DFT results

hybrid DFT (HSE06) gives defect complex of Sn_Ga and H near the interface of amorphous HfO2 on amorphous InGaZnO4 (1.2 Å into the a-InGaZnO4 from interface 1) (remark: one site in one model; shallow levels aren't counted; includes a wider rearrangement of the stack) a stable charge q between the valence and conduction band edges of a-InGaZnO4 of 2 e.